Simulation summary

formula	space group	case	theory	remark	result	measured
TiMo2S3Se3	#8	-	r2SCAN+D3(BJ)	-	theoretical density 5.412 g/cm3; average nearest-neighbor distance 2.448 angstrom; lattice constant a 12.70 angstrom; cell parameter along the b axis 3.280 angstrom; lattice constant c 9.844 angstrom; β angle of the conventional unit cell 121.0 degrees	-
Ca3Mg6BiSb2As3	#157	-	GGA-PBEsol	-	volume 25.6 Å^3/atom	-
β-gallium sesquiselenide	#9	+2% uniaxial strain along [001], other dimensions held	TASK	-	calculated band gap Eg 2.31 eV	unstrained Ga2Se3 (β, Cc): band gap = 1.98 eV (300 K, electrical)
Y3Pd2Sn7	#166	-	r²SCAN	-	formation enthalpy -0.34 eV per atom	-
MgIn2SnAs4	C2	-	HSE	-	volume 27.9 Å^3/atom	-
LiAs3O8	C2/m	-	GGA-PBEsol	-	volume 12.0 Å^3/atom	-
FeZn2	I4/mmm	spins up-up-down	r²SCAN	-	electronic density of states near the Fermi level (within about 0.4 eV) 0.494 states/eV per atom; spin polarisation near the Fermi level -12.05 %; maximum site-projected spin moment 2.768 μ_B; energy relative to the FM-initialized state 276.8 meV per Fe atom	-
Zr2Mo3WO16	#1	-	HSE	-	calculated band gap Eg 4.44 eV	-
Cu3O2	R-3m	-	r²SCAN	-	net magnetic moment μ 0.19 Bohr magnetons per atom	-
NiAu8	#139	-	EAM (force field)	-	VRH shear modulus G 32.39 GPa; E_Hill 91.32 GPa; single-crystal elastic constant C11 222.1 GPa; single-crystal elastic constant C12 126.4 GPa; single-crystal elastic constant C13 156.7 GPa; single-crystal elastic constant C33 191.7 GPa	-
CsNbCl6	F-43m	-	HSE	-	electron effective mass m* 2.40 m₀	-
InSnO3	#162	-2.4% biaxial strain in the (0001) plane, other dimensions held	mTASK	-	median optical excitation energy 8.887 eV	-
Al3Te2Se2	C2/m	+1.5% biaxial strain in the (100) plane	r²SCAN	-	volume 24.2 Å^3/atom	-
HgSn4Se5	R-3m	-	PET-OMat-S (machine-learned potential)	without LO-TO splitting	maximum zone-center phonon frequency (no LO-TO splitting) 144 cm-1	-
Hf3MoC4	I4/mmm	-	HISS	-	calculated band gap Eg 0.00 eV	-
BaCrS2	#129	-	GGA-PBEsol	-	electronic density of states near the Fermi level (within about 0.2 eV) 0.144 states/eV per atom; spin polarisation near the Fermi level 58.94 %; maximum site-projected spin moment 3.343 μ_B; magnetocrystalline anisotropy K per atom (K > 0 for an easy axis) 0.060 meV atom⁻¹; magnetocrystalline anisotropy energy per unit volume (positive values favor an easy axis) 0.419 MJ/m³; orbital magnetic moment μL of the most magnetic species -0.021 μ_B	-